Computed values

r²SCAN gives a Ga atom (bonded to 4 O; 2.59 Å from the defect) at an O vacancy (charge +2; the missing O was bonded to 1 Ga and 2 Zn; nearest metals Zn at 2.0 Å, Zn at 2.0 Å, Ga at 2.6 Å, Ga at 2.9 Å and In at 3.7 Å) in amorphous InGaZnO₄ (a-InGaZnO₄) (remark: such values missed their lab check; a learned potential made the glass; includes a lasting rearrangement of the glass) a ⁷¹Ga quadrupole coupling C_Q (eQV_zz/h) of 12.4 MHz and a ηQ of 0.34.